{"formula": "TaIrNi", "sg": "P63/mmc", "xc": "HISS", "average volume per atom [Å^3/atom]": 14}
{"formula": "HfSn2", "sg": "Cmcm", "case": "-0.75% (001) biaxial strain", "xc": "MACE-MPA-0 (machine-learned potential)", "average volume per atom [Å^3/atom]": 22}